TiN(100) (clean surface), Zr atom (in C9H24N3Zr; bonded to 3 N, and to N of the surface) of the adsorbed product of the step Zr(NEtMe)4 → Zr(NEtMe)3* + NEtMe*, surface coverage 0.86 nm⁻² by RPBE ΔSCF on r2SCAN+rVV10 geometries (remark: not checked against measurements; the product may have lower forms; less sure for a transition metal in a compound) → core-level Zr 3d5/2 binding-energy shift (relative to Zr bonded to 4 N in gaseous Zr(NEtMe)4, after adding the adsorbate-free surface's work function) -2.29 eV
hydroxylated m-ZrO₂(-111) at a bridging OH coverage of 4.5 nm⁻², surface Zr atom (bonded to 6 O, and to O and C of the adsorbate; 1.3 Å below the adsorbate-free surface's top heavy atom) beside intact adsorbed CO2, surface coverage 0.75 nm⁻² by HSE06 ΔSCF on r2SCAN+rVV10 geometries (remark: its lab check passed, but had no case like this; a bond of the surface opens; less sure for a transition metal in a compound) → ΔBE(Zr 3d5/2) vs. the substrate peak 0.44 eV
amorphous InGaZnO4 with 6.9 OH per nm², Zr atom (in C4H12N2Zr; bonded to 2 N, and to 3 O of the surface) of the adsorbed product of the step O-H* + O-Zr(NMe2)3* → (O)2Zr(NMe2)2* + HNMe2 (earlier: Zr(NMe2)4 binds at O-H and loses NMe2 as HNMe2), coverage 0.86 per nm² by HSE06 ΔSCF on r2SCAN+rVV10 geometries (remark: not checked against measurements; one small patch, and a learned potential made the glass; the surface is metastable, as it has a lower form; the product may have lower forms; less sure for a transition metal in a compound) → Zr 3d5/2 core-level shift vs. Zr bonded to 4 N in gas-phase Zr(NMe2)4 0.16 eV